DFT results

NiSi2 (#225), iron diffusing by the vacancy mechanism, replacing nickel, with a nickel-site vacancy as its partner by r2SCAN => Bader charge of Fe in the lowest-energy configuration -0.79 e, magnetic moment of Fe in the lowest-energy state 0 μB, ground-state relaxation volume -11.0 Å^3, shortest Fe-Si distance in the lowest-energy state 2.30 Å
OsAl (#221), iron substituting for osmium by r2SCAN => QTAIM atomic charge q(Fe) -0.12 e, Fe site moment, m(Fe) 2.70 μB, V_rel 0.1 Å^3, minimum Fe-Al distance 2.66 Å, minimum Fe-Os distance 2.94 Å